| compound | symmetry | method | Curie temperature [K] | mean field temperature [K] | Curie Weiss temperature [K] | magnon bandwidth [meV] | spin wave stiffness [meV Å²] | exchange stiffness [pJ/m] |
|---|---|---|---|---|---|---|---|---|
| IrEuNaH6 | F-43m, cubic | r²SCAN+U | 4.4 | 5.6 | 5.6 | 0.57 | 1.8 | 0.05 |